With GGA-PBEsol, we obtain for yttrium orthoaluminate (space group R-3) (+1.5% biaxial strain in the (0001) plane, other dimensions held) a mean nearest-neighbor separation of 1.991 Å, a shortest center-to-vertex distance in the O coordination polyhedron of 1.941 Å and a distance from O to its farthest first-shell neighbor of 2.189 Å. Calculations on Sc5AlN6 (space group C2/m) (+1% uniaxial strain along [100], other dimensions held) with GGA-PBE yield a mean nearest-neighbor separation of 2.198 Å, a shortest center-to-vertex distance in the Sc coordination polyhedron of 2.208 Å and a distance from Sc to its farthest first-shell neighbor of 2.323 Å. Calculations on Al2CoCu (space group Fm-3m) (on the lattice of IrCoAl2) with GGA-PBEsol yield a mean nearest-neighbor separation of 2.532 Å and an average nearest-neighbor distance at the 8-coordinate Cu site of 2.532 Å. With r²SCAN, we obtain for Ir3Ge7 (space group Im-3m) (+1% uniaxial strain along [001], other dimensions held) a mean nearest-neighbor separation of 2.548 Å, a shortest center-to-vertex distance in the Ge coordination polyhedron of 2.506 Å and a distance from Ge to its farthest first-shell neighbor of 2.606 Å. Calculations on K2As2SnS6 (space group P-3) (on the lattice of Tl2As2SnS6) with GGA-PBEsol yield a mean nearest-neighbor separation of 2.460 Å and an average nearest-neighbor distance at the 7-coordinate K site of 3.231 Å. With GGA-PBEsol, we obtain for NbTiN2 (space group P4/mmm) (+4.5% shear strain between [110] and [001]) a mean nearest-neighbor separation of 2.147 Å, a shortest center-to-vertex distance in the Ti coordination polyhedron of 2.147 Å and a distance from Ti to its farthest first-shell neighbor of 2.155 Å. Calculations on tetragonal perovskite lead titanate (+1.5% uniaxial strain along [110], other dimensions held) with GGA-PBE yield a mean nearest-neighbor separation of 1.993 Å, a shortest center-to-vertex distance in the O coordination polyhedron of 1.738 Å and a distance from O to its farthest first-shell neighbor of 2.002 Å. With GGA-PBEsol, we obtain for Y3AlO6 (space group R3) (-3.6% uniaxial strain along [11-20], other dimensions held) a mean nearest-neighbor separation of 1.998 Å, a shortest center-to-vertex distance in the Y coordination polyhedron of 2.127 Å and a distance from Y to its farthest first-shell neighbor of 2.381 Å.